crystal & symmetry & case & functional & remark & result \\
\hline
alpha-quartz silicon dioxide & - & substitutional C impurity at the Si site adjacent to a H interstitial, net spin 1 μB at charge 0 and 0 μB at charge -1, in a metastable form at charge -1 & HSE06 & it has rearranged away from the named sites; one charge is never the lowest (negative U); such values missed their lab check & relaxation energy (charge 0, from the geometry of charge -1) 2.07 eV; Huang Rhys factor (charge 0, from the geometry of charge -1) 35; effective phonon energy (charge 0, along the 0/-1 configuration coordinate) 53 meV; relaxation energy (charge -1, from the geometry of charge 0) 2.01 eV; Huang Rhys factor (charge -1, from the geometry of charge 0) 31; effective phonon energy (charge -1, along the 0/-1 configuration coordinate) 59 meV \\
Au (gold) & Fm$\bar{3}$m & $\mathrm{V_{Au}}$-mediated $\mathrm{Ta_{Au}}$ diffusion, path: the lowest for long-range travel & r2SCAN & the same calculation in PBEsol missed its lab check & migration volume (positive if pressure raises the barrier) 4.0 Å³; slope of the migration barrier with tensile biaxial strain in the (111) plane (minimum over orientations) -36 meV/%; slope of the migration barrier with tensile biaxial strain in the (111) plane (maximum over orientations) -6 meV/%; slope of the migration barrier with tensile strain under uniaxial stress along [100] (minimum over orientations) -74 meV/%; slope of the migration barrier with tensile strain under uniaxial stress along [100] (maximum over orientations) 33 meV/% \\
interstitial H atom close to the interface between Al$_2$O$_3$ and 4H-SiC(0001) & - & 4.6 Å into the amorphous Al2O3 from interface 2, the C face, (000-1), of 4H-SiC against Al2O3, bonded to 1 O at charge +1, bonded to 1 O at charge -1 & HSE06 & one site in one model; includes a wider rearrangement of the stack; involves a charge that breaks a bond of the interface's own; the H stays a proton, with its electrons on the stack's own atoms; not converged with the cell's size; its depth differs with its charge; this method missed its lab check; includes rebonding & mass-weighted displacement ΔQ between the charge states (+1/-1) 13.3 amu^½ Å \\
amorphous In-Ga-Zn oxide (In:Ga:Zn = 3:2:1) & - & In atom (neighbours O at 2.12, 2.12, 2.19, 2.22, 2.24 and 2.49 Å; nearest metal Ga at 3.13 Å), defect-free, quenched sample 3 & r2SCAN & not checked against measurements; a learned potential made the glass & initial-state In 1s binding-energy shift (relative to its element's mean in the defect-free film) 0.31 eV \\
amorphous In-Zn oxide (In:Zn = 1:5) & - & O atom (bonded to 4 Zn; 2.93 Å from the defect) at an O vacancy holding two H (charge +2; as one H on metal and a hydroxyl; the missing O was bonded to 4 Zn; nearest metals Zn at 1.7 Å, Zn at 2.0 Å, Zn at 2.2 Å, Zn at 2.6 Å and In at 3.1 Å) & HSE06 on r2SCAN geometries & such values missed their lab check; a learned potential made the glass; includes a lasting rearrangement of the glass; the sign means little, as η is near 1 & quadrupole coupling C_Q of ¹⁷O 2.21 MHz \\
Ti$_2$AlN & P6$_3$/mmc & carbon trapped by the nitrogen vacancy, C next to 6 Ti & r2SCAN & - & vibrational energy ħω of C in the fixed host (lowest of three modes) 71 meV; vibrational energy ħω of C in the fixed host (middle of three modes) 83 meV; vibrational energy ħω of C in the fixed host (highest of three modes) 83 meV \\
gaseous IrCp(chd) & - & name: (1,3-cyclohexadiene)(cyclopentadienyl)iridium & G0W0@ωB97X-D3(BJ)//ωB97X-D3(BJ) & not checked against measurements & binding energy of occupied level 1 (counted from the highest, with levels of like energy grouped) 7.2 eV; binding energy of occupied level 2 (counted from the highest, with levels of like energy grouped) 7.9 eV; binding energy of occupied level 3 (counted from the highest, with levels of like energy grouped) 8.1 eV; binding energy of occupied level 4 (counted from the highest, with levels of like energy grouped) 8.4 eV; binding energy of occupied level 5 (counted from the highest, with levels of like energy grouped) 10.2 eV; binding energy of occupied level 6 (counted from the highest, with levels of like energy grouped) 10.7 eV \\
Zr (zirconium) & P6$_3$/mmc & in shear on (0001) along [2-1-10], other stresses relaxed & r2SCAN & - & distance between the Zr-Zr neighbours that the load stretches most (at 0% shear strain) 3.186 Å; distance between the Zr-Zr neighbours that the load stretches most (at 1.4% shear strain) 3.204 Å; distance between the Zr-Zr neighbours that the load stretches most (at 3.5% shear strain) 3.233 Å; distance between the Zr-Zr neighbours that the load stretches most (at 7% shear strain) 3.284 Å; distance between the Zr-Zr neighbours that the load stretches most (at 10.5% shear strain) 3.343 Å; distance between the Zr-Zr neighbours that the load stretches most (at 14% shear strain) 3.405 Å \\
gas-phase protolysis Ru(C2H5)Cp(CO)2 + CH3OH → Ru(CH3O)Cp(CO)2 + C2H6 & - & - & PBE0-D3(BJ)//ωB97X-D3(BJ) & the same calculation in ωB97M-V missed its lab check on activation energies; part of the path wasn't followed, so the barrier may be higher & transition-state enthalpy at 298 K (relative to the separated reactants, singlet path, step 2 of 2) 66.3 kJ/mol \\
CdTe (F-43m) with N on 6.25% of the Te sites (9.0×10²⁰ cm⁻³) & - & periodic array of neutral dopants, at the undoped r2SCAN+rVV10 lattice, no spin-orbit coupling & LAK on r2SCAN geometries & the same calculation in HSE06 missed its lab check & rise of the absorption edge (undoped host with as many holes in rigid bands) 0.373 eV; optical effective mass (undoped host with as many holes in rigid bands) 0.643 m_e; unscreened plasma energy (undoped host with as many holes in rigid bands) 1.39 eV \\
gaseous Ni(CO)(PMe3) & - & name: carbonyl(trimethylphosphine)nickel & binary-encounter-Bethe (BEB) theory on G0W0 levels//ωB97X-D3(BJ) & not checked against measurements & electron-impact ionization rate coefficient (Maxwellian electrons, kT = 2 eV) 1.8e-15 m³/s; electron-impact ionization rate coefficient (Maxwellian electrons, kT = 3 eV) 8.4e-15 m³/s; electron-impact ionization rate coefficient (Maxwellian electrons, kT = 5 eV) 3.8e-14 m³/s; electron-impact ionization rate coefficient (Maxwellian electrons, kT = 10 eV) 1.6e-13 m³/s \\
freestanding anatase-phase (I41/amd) TiO$_2$ nanosheet with (101) faces and 6 cation layers & - & 2×1 cell, bare, doped with 2 N for O and 1 O vacancy per 39 Å² cell, dopants in the middle layers & PBEsol on r2SCAN+rVV10 geometries & not checked against measurements & solution energy (taking up NH3 and giving off H2O) 2.397 eV per N; magnitude of the change on doping in the vacuum-level step 0.06 eV \\
charge-compensated Tm-doped tetragonal Hf$_{0.5}$Zr$_{0.5}$O$_2$ (P42/nmc) with Tm on 12.5% of cation sites and vacancies on 3.12% of O sites & - & stress-free, one quasi-random Hf14Zr14Tm4O62 cell & r2SCAN+rVV10 & - & effective coordination number of O 3.5; mean bond length of O 2.166 Å \\
Eu-substituted polar orthorhombic ZrO$_2$ with Eu on 6.25% of cation sites and 1.56% of the O sites vacant to compensate it & - & stress-free, one quasi-random Zr30Eu2O63 cell, uniform polarization reversal with the polar and spacer layers swapping roles & PBEsol & the same calculation in r2SCAN+rVV10 missed its lab check; real films switch at far lower fields & intrinsic coercive field from the path's steepest slope (forward) 4.8 MV/cm; intrinsic coercive field from the path's steepest slope (backward) 4.8 MV/cm \\
slab model of the orthorhombic Pca21 Hf$_{0.5}$Zr$_{0.5}$O$_2$ (001) surface (free-standing, 6 cation layers) & - & polar axis c, Hf and Zr in alternate planes, 1×2 cell, with 2 × (OH⁻ added on the positive face and H⁺ added on the negative face), doped with 2 La for Hf and 1 O vacancy per 53 Å² cell, dopants in the outermost cation layer at the polarization's negative face & one-shot HSE06 on r2SCAN+rVV10 orbitals and geometries & the same calculation in r2SCAN+rVV10 missed its lab check; includes a rearrangement of a face with the dopants in the middle & segregation energy from the film's middle (negative if favorable) -0.864 eV per La \\
an antiparallel bilayer of H-WTe2 on HfS2 sliding from AbC AcA to AbC BaB stacking & - & sites lettered from the bottom, anions in capitals, strained to a common lattice & LDA & not checked against measurements; rough, as the gap is nearly or fully closed & change in the electrostatic potential step (vacuum above minus below) -77.8 mV; switchable 2D polarization (half the magnitude of the change in the vertical dipole per area) 0.344 pC/m; sliding barrier (out of AbC AcA stacking) 47.45 meV per unit cell; sliding barrier per area (out of AbC AcA stacking) 4.431 meV/Å²; sliding barrier (out of AbC BaB stacking) 1.13 meV per unit cell; peak interlayer shear stress (out of AbC AcA stacking) 772 MPa \\